DFT results

Task: estimate the PBEsol on HSE06 geometries result for Nb on Hf's site next to Sn on Hf's site in monoclinic HfO2 (space group P21/c) (charge 0, spin 1/2, about C1 symmetry).
Answer: sum of Hf atomic spin populations 0.07 electrons, sum of Nb atomic spin populations 0.63 electrons, sum of O atomic spin populations 0.25 electrons and sum of Sn atomic spin populations 0.05 electrons